First-principles data

crystal, system, method, remark, "number of contacts from film Sc to electrode Ti, normalized by interface area [per nm²]", min. contact length (film Sc to electrode Ti) [Å], mean contact distance between the film's scandium and the electrode's titanium atoms [Å]
short-circuited Ti(0001)/wurtzite Al0.86Sc0.14N(0001)/Ti(0001) capacitor, "8 cation planes thick, ordered alloy with zigzag chains of the rarer cation, hcp Ti strained to fit the film, single domain, at the interface that the polarization points toward", r2SCAN+rVV10, not checked against measurements; an interface reacted, 11.5, 2.86, 3.51